Calculated properties

## Ruddlesden-Popper Sr3Fe2O7, N(O) center (site 1 of 3), 1 in 28
optB88-vdW results
remark: doubtful: it includes the strain energy of another functional's geometry
energy of substitution: 3.91 eV

## wurtzite SiC, Se(C) center, 1 in 36
r2SCAN results
energy of substitution: 6.30 eV

## Zr6ZnN (P-1), Hf substituting for Zr (13-fold site), 1 in 18
HSE06 results
energy of substitution: 0.06 eV

## A15 Nb3Ir, Li(Ir) center, 1 in 8
HSE06 results
energy of substitution: 4.11 eV

## orthorhombic Ba2Au5As3 (C222), Zn(Au) center (site 4 of 4), 1 in 15
r2SCAN results
remark: doubtful: it includes the strain energy of another functional's geometry
energy of substitution: 0.03 eV

## monoclinic Rb2Ag2GeS4 (C2/c), Cd(Ag) center (site 1 of 2), 1 in 8
r2SCAN results
energy of substitution: 0.82 eV

## NbS3-I, Cr(Nb) center (site 1 of 2), 1 in 8
r2SCAN+rVV10 results
energy of substitution: 1.63 eV

## orthorhombic ordered Mg0.75Cd0.25O (Cmmm), N(O) center (next to 1 Cd and 5 Mg), 1 in 16
r2SCAN results
energy of substitution: 5.45 eV

## tetragonal TiCo2Al2 (I4/mmm), Pb(Al) center, 1 in 10
PBEsol results
energy of substitution: 2.01 eV

## trigonal Hf3Zr3FeBi2 (P31m), Na(Zr) center, 1 in 9
r2SCAN+SOC results
remark: doubtful: it includes the strain energy of another functional's geometry
energy of substitution: 1.15 eV

## hexagonal TiMoCN (P6_3mc), S(N) center, 1 in 8
HSE06 results
remark: doubtful: it includes the strain energy of another functional's geometry
energy of substitution: 0.69 eV

## Ge2SSe (P3m1), As substituting for S (site 1 of 3), 1 in 12
r2SCAN results
remark: doubtful: it includes the strain energy of another functional's geometry
energy of substitution: 0.62 eV

## hexagonal Zr4C2SbAs (P-6m2), Zn(As) center, 1 in 4
PET-OMAD-S (machine-learned potential) results
energy of substitution: 2.23 eV

## D88 Zr5Si3, Cu(Si) center, 1 in 12
PBEsol results
remark: doubtful
energy of substitution: 2.37 eV

## monoclinic In5AlP4As2 (Pm), Cd(Al) center, 1 in 4
r2SCAN results
energy of substitution: 1.66 eV

## hexagonal SrAg3Ga2 (P6/mmm), Pb(Ga) center, 1 in 12
SG4 results
remark: doubtful: it includes the strain energy of another functional's geometry
energy of substitution: 0.73 eV

## monoclinic ordered LiBr0.5I0.5 (Cm), Se(Br) center (site 1 of 2), 1 in 12
LDA results
remark: doubtful: it includes the strain energy of another functional's geometry
energy of substitution: 3.24 eV

## tetragonal BaPdSi3 (I4mm), Bi(Si) center (5-fold site), 1 in 15
r2SCAN+SOC results
remark: doubtful: it includes the strain energy of another functional's geometry
energy of substitution: 0.26 eV

## orthorhombic HfPtSi (Pnma), Ir(Pt) center, 1 in 8
PBEsol results
energy of substitution: 0.13 eV

## monoclinic KGaH (C2/m), Ba(K) center, 1 in 24
vdW-DF2 results
remark: doubtful: it includes the strain energy of another functional's geometry
energy of substitution: -0.18 eV

## pyrite-type IrO2, Se(Ir) center, 1 in 16
HSE06 results
energy of substitution: 1.86 eV

## rhombohedral Hf3WAl8 (R3m), Zn(Al) center (site 2 of 4), 1 in 32
PBEsol results
energy of substitution: -0.28 eV

## tetragonal Ba3Tb2O5Cl2 (I4/mmm), Br(Cl) center, 1 in 4
PET-OMat-S (machine-learned potential) results
energy of substitution: 0.59 eV

## tetragonal W2RuNi (P4/mmm), Cu(Ni) center, 1 in 8
PBEsol results
energy of substitution: 0.71 eV